We ran GLLB-SC on MgHgIn$_4$S$_8$ (#216) and found that its electron band mass is 0.13 m₀.
We ran r2SCAN+D3(BJ) on GaAl$_3$P$_3$As (#160) and found that its electron band mass is 0.34 m₀.
When LiBiO$_2$ (#194) is calculated with WC, the electron band mass is 0.40 m₀.
We ran GGA-PBEsol on KInP$_2$S$_7$ (#5) (+1.5% biaxial strain in the (010) plane) and found that its electron band mass is 1.38 m₀.
We ran vdW-DF on LiAgCl$_2$ (#123) and found that its electron band mass is 0.32 m₀.
We ran GGA-PBE on LiNbS$_3$ (#161) (+0.5% biaxial strain in the (0001) plane) (remark: doubtful: the result may have an error that comes from the set-up or the analysis) and found that its electron band mass is 0.62 m₀.
When scheelite strontium tungstate is calculated with r²SCAN, the electron band mass is 3.01 m₀.
When 21R-silicon carbide (+1.5% biaxial strain in the (11-20) plane, other dimensions held) is calculated with PBE+D3, the electron band mass is 0.52 m₀. In the lab, unstrained SiC (phase not stated) shows an electron mass of 0.6 m_e.
When ZnCd$_2$WN$_4$ (#7) (+1.5% biaxial strain in the (001) plane) is calculated with r²SCAN, the electron band mass is 0.74 m₀.
When demicheleite-(Cl) (bismuth sulfochloride) (+1% biaxial strain in the (001) plane) is calculated with r2SCAN+D3(BJ), the electron band mass is 0.73 m₀.
We ran PBEsol+D3(BJ) on lithium gallium selenide (#46) (remark: doubtful: the gap is so narrow that the bands may be inverted) and found that its electron band mass is 0.12 m₀.
We ran DFT-LDA on ScGe2SbTe5 (P3m1) (+1.5% shear strain between [11-20] and [0001]) and found that its electron band mass is 0.38 m₀.
We ran DFT-LDA on Ga6AlP2As5 (R3m) and found that its electron band mass is 0.06 m₀.
When a sheet of GeSe (+1.5% uniaxial strain along a shortest lattice vector) is calculated with GGA-PBEsol, the electron band mass is 0.20 m₀.
We ran GGA-PBEsol on GaAlO$_3$ (#8) (-2.4% biaxial strain in the (100) plane) and found that its electron band mass is 0.32 m₀.
We ran r²SCAN on Ga$_3$AlAs$_3$Sb (#8) (+1.6% uniaxial strain along [001]) and found that its electron band mass is 0.07 m₀.
When lead zirconate (#38) is calculated with RPBE, the electron band mass is 0.36 m₀.
When BaPbTi$_2$O$_6$ (#25) is calculated with GGA-PBE (remark: doubtful), the electron band mass is 0.67 m₀.
We ran PBE+D3(BJ) on WMo3S5Se3 (Cm) (remark: doubtful) and found that its electron band mass is 0.55 m₀.
We ran GGA-PBEsol on Zn$_2$GeSiN$_4$ (#7) (-3% biaxial strain in the (010) plane) and found that its electron band mass is 0.28 m₀.
We ran PBE+D3 on α-Ga$_4$GeO$_8$ (+2% biaxial strain in the (010) plane, other dimensions held) and found that its electron band mass is 0.24 m₀.
We ran r²SCAN on Y$_2$In$_3$BN$_6$ (#8) and found that its electron band mass is 0.24 m₀.
We ran PW91 on ZrOS (P213) (+0.75% biaxial strain in the (001) plane) and found that its electron band mass is 0.95 m₀.
When In$_5$AlP$_6$ (#156) is calculated with RPBE+D3, the electron band mass is 0.07 m₀.
We ran DFT-LDA on silicon pyrophosphate (#176) (+1% biaxial strain in the (0001) plane) and found that its electron band mass is 0.70 m₀.
When B6N5As (Cm) is calculated with r²SCAN, the electron band mass is 0.44 m₀.
When Zr3Si3N8 (P-6) is calculated with GGA-PBE, the electron band mass is 0.47 m₀.
We ran GGA-PBEsol on MgCdGe$_2$P$_4$ (#82) (remark: doubtful) and found that its electron band mass is 0.18 m₀.
We ran GGA-PBEsol on Ba2HgGa2O6 (R-3m) and found that its electron band mass is 0.21 m₀.
We ran GGA-PBEsol on phenacite-type germanium nitride (+0.5% biaxial strain in the (0001) plane) and found that its electron band mass is 0.23 m₀.
When LaYAl$_2$O$_6$ (#155) is calculated with AM05, the electron band mass is 1.28 m₀.
We ran LAK on Ba2SrTi3O9 (Cmmm) and found that its electron band mass is 0.67 m₀.